We ran HSE06 on r2SCAN geometries on an O atom (neighbours Ga at 1.91 Å (which has 4 O), Ga at 2.01 Å (4 O), Zn at 2.07 Å (5 O), In at 2.16 Å (5 O); 2.56 Å from the defect) at an O vacancy holding one H (charge +1; as H on metal; the missing O was bonded to 3 In and 1 Ga; nearest metals Ga at 1.9 Å, In at 2.2 Å, In at 2.4 Å, In at 2.6 Å and Ga at 3.6 Å) in amorphous InGaZnO4 (remark: such values missed their lab check; a learned potential made the glass) and found that its quadrupole coupling C_Q of ¹⁷O is -1.98 MHz and its field-gradient asymmetry η is 0.76.